Computed values

Q: What does AM05 give for a (110) slab of tetragonal Hf2CN (P4/mmm, No. 123) (9.1 Å thick)?
A: The work function is 2.9 eV.

Task: estimate the LAK result for an isolated sheet of monoclinic Sc2BiSbSe4Te2 (Cm, No. 8) (number of layers: 2) (remark: doubtful).
Answer: work function 2.9 eV

Q: What does DFT-PBEsol give for a (10-10) film of Pd3PtTe4 (about 7 Å thick, with Se for the outermost Te)?
A: The work function is 5.2 eV.

Task: estimate the HSE06@PBE result for a (010) slab of orthorhombic ordered Mg0.25Zn0.75O (Amm2, No. 38) (11.9 Å thick) (remark: doubtful: the step to a band edge, which was taken from another method's bands, may not hold here).
Answer: work function 6.2 eV

Q: What does DFT-PBEsol give for a (11-20) slab of rhombohedral ordered Ge0.5Sn0.5C (R3m, No. 160) (5.1 Å thick)?
A: The work function is 4.4 eV.

Measurements on InSb (F-43m) find a work function of 4.62 eV.
Task: estimate the DFT-PBEsol result for a (100) slab of β-Sn-type InSb (5.8 Å thick).
Answer: work function 4.4 eV

Q: What does DFT-r2SCAN give for a (110) slab of fcc ScH2 (6.7 Å thick)?
A: The work function is 2.0 eV.

Task: estimate the DFT-PBE result for a (001) slab of NiSi (thickness: approx. 11 Å).
Answer: work function 4.5 eV

Q: What does DFT-r2SCAN give for a (110) slab of monoclinic Ru2Pt (C2/m, No. 12) (5.2 Å thick)?
A: The work function is 4.6 eV.

Task: estimate the DFT (LDA) result for a (111) slab of antifluorite Ir2P (19.4 Å thick).
Answer: work function 5.3 eV

Q: What does DFT-PBEsol give for a (100) slab of B27 TiSi (13.1 Å thick)?
A: The work function is 3.0 eV.

Experiment gives RuO2 (P42/mnm) a work function of 4.95 eV (uniformly oxidised above 600 C).
Task: estimate the DFT-PBEsol result for a (100) slab of rutile-type RuO2 (11.2 Å thick).
Answer: work function 5.7 eV

In the lab, NbN (phase not stated) shows a work function of 3.92 eV.
Q: What does DFT-PBE give for a (11-20) slab of WC-type NbN (8.8 Å thick)?
A: The work function is 4.0 eV.

Q: What does AM05 give for a (110) slab of tetragonal LuScP2 (P4/mmm, No. 123) (8.2 Å thick)?
A: The work function is 3.8 eV.

Task: estimate the DFT-PBEsol result for a (100) slab of tetragonal BaIn4 (I4/mmm, No. 139) (9.9 Å thick).
Answer: work function 3.8 eV

Task: estimate the DFT-r2SCAN result for a (101) slab of tetragonal MnSi2 (I4/mcm, No. 140) (9.0 Å thick) (remark: doubtful).
Answer: work function 4.7 eV

Q: What does DFT-PBE give for a (100) slab of E-phase TiNiSi (6.2 Å thick)?
A: The work function is 4.6 eV.

Task: estimate the DFT-PBEsol result for a (11-20) slab of rhombohedral AgCrS2 (R3m, No. 160) (3.5 Å thick).
Answer: work function 4.8 eV

Q: What does DFT-PBEsol give for the (010) surface of W5Mo (Cmmm) (8.9 Å film)?
A: The work function is 4.9 eV.

Q: What does DFT-PBE give for a (100) slab of orthorhombic TaRuO4 (Cmmm, No. 65) (6.4 Å thick)?
A: The work function is 4.9 eV.

Task: estimate the PBE+D3(BJ) result for a (100) slab of orthorhombic CuSe2 (Pnnm, No. 58) (12.4 Å thick).
Answer: work function 5.0 eV

Q: What does DFT-PBEsol give for a (11-20) slab of trigonal Ti2TaW3 (P3m1, No. 156) (9.0 Å thick)?
A: The work function is 4.7 eV.

Task: estimate the DFT (LDA) result for a (0001) film of Pb3Sn (about 11 Å thick).
Answer: work function 4.2 eV

Task: estimate the DFT-PBEsol result for a (100) slab of tetragonal Ni2B (I4/mcm, No. 140) (5.0 Å thick).
Answer: work function 4.2 eV

Task: estimate the DFT-PBEsol result for the (001) surface of Ni2AuSn (Cmcm) (6.4 Å film).
Answer: work function 4.8 eV

Q: What does DFT-PBEsol give for a (110) slab of CoFe (thickness ≈ 8 Å, Al substituted for the outermost Fe)?
A: The work function is 4.8 eV.

Q: What does PBE+D3(BJ) give for a sheet of NbMoS4 (C2/m) (2 layers)?
A: The work function is 6.0 eV.

Q: What does DFT-PBEsol give for a (111) slab of cubic W3Ni (Pm-3m, No. 221) (4.5 Å thick)?
A: The work function is 4.8 eV.

Task: estimate the DFT-PBE result for a substitutional P impurity at the Te site (site 1 of 6) in a sheet of BiSb3Te6 (1 out of 12) (remark: doubtful).
Answer: work function 5.1 eV

Task: estimate the DFT-PBE result for a (100) slab of orthorhombic VCoSi (Pnma, No. 62) (6.0 Å thick).
Answer: work function 4.8 eV

Task: estimate the DFT-PBEsol result for a (001) film of HfC (about 9 Å thick, with Zr for the outermost Hf).
Answer: work function 3.9 eV

Task: estimate the DFT-PBE result for a (100) slab of tetragonal CaNi2As2 (I4/mmm, No. 139) (6.2 Å thick).
Answer: work function 4.0 eV